DFT results

1. (110) intermetallic TmCr4Al8 surface in No. 139, top layer half a plane of Cr, then 2 Al: r2SCAN Cr surface-atom displacement along the outward normal, referenced to the slab center -0.10 angstrom